Computed values

BeBr2 (P3121), neutral Br interstitial, 27-atom cell, Be-rich by DFT-PBE => defect formation energy 2.89 eV